O-covered Ir(111) prepared by dosing 10 L of O2 at 450 K / kinetic Monte Carlo on the mean of r2SCAN and BEEF-vdW / oxygen surface coverage 0.42 ML
O-covered Zr(0001) prepared by dosing 3 L of O2 at 300 K / kinetic Monte Carlo on the mean of r2SCAN and BEEF-vdW / oxygen surface coverage 0.38 ML